DFT results

Crystal	System	Theory	Remark	Result
amorphous SiO$_{2}$ with a surface OH concentration of 4.1 × 10¹⁴ cm⁻²	etch step (*O)Si(OH)3 + HF(g) → *OH + SiF(OH)3(g) (HF breaking the last Si-O back bond; once the site has reacted with 2 H2O), at the Si that starts bonded to O at 1.61, O at 1.61, O at 1.63 and O at 1.65 Å, whose 1.63 Å bond breaks, 1.45 nm² cell	HSE06-D3(BJ)//r²SCAN+rVV10 with a CCSD(T) cluster correction	r2SCAN+rVV10 missed its lab check on barriers; one patch of a glass that a learned potential made; one site of one small amorphous model; the surface is metastable, as it has a lower form	barrier height ΔE‡ above the adsorbed pre-reaction complex 1.67 eV; TS energy relative to isolated reactants 1.06 eV; reverse barrier height measured from the adsorbed product state 1.77 eV
Si(111) surface with each topmost Si atom capped by a single CH$_{3}$	etch step (*Si)3Si(CH3) + HF(g) + H2O(g) → (*Si)2SiF(CH3) + *SiH + H2O(g) (HF breaking the Si-Si back bond, with H2O as the proton's relay), 1.15 nm² cell	rev-vdW-DF2//r²SCAN+rVV10	r2SCAN+rVV10 missed its lab check on barriers	barrier height ΔE‡ above the adsorbed pre-reaction complex 2.95 eV; TS energy relative to isolated reactants 2.32 eV; reverse barrier height measured from the adsorbed product state 2.35 eV
H-covered Si(001)-2×1, with one C atom just under the site	reaction Si2H6(g) + H* → SiH3* + SiH4(g) (exchange with a surface group; the molecule's Si atom gives one of its own H atoms to the leaving group, and takes the surface's) at a surface Si atom, 2.36 nm² cell	HSE06-D3(BJ)//r²SCAN+rVV10	not checked against measurements	ΔE‡ (from the adsorbed state) 1.92 eV; E$_{TS}$ relative to separated reactants 1.44 eV; activation energy of the reverse reaction starting from the adsorbed products 1.93 eV; E$_{a}$,overall incl. desorption (largest energy increase from any state to a later one) 1.92 eV
β-phase Si$_{3}$N$_{4}$(0001) with mixed surface termination, 6.0 NH$_{2}$ plus 6.0 NH per nm²	etch step (*N)2SiF2 + NH3(g) → (*N)SiF2(NH2) + *NH (NH3 breaking the Si-N back bond; once the site has reacted with 1 HF; the site also has a dative bond to *NH2), 1.50 nm² cell	rev-vdW-DF2//r²SCAN+rVV10	r2SCAN+rVV10 missed its lab check on barriers	barrier height measured from the adsorbed state 1.45 eV; transition state energy with respect to the separated reactants 1.04 eV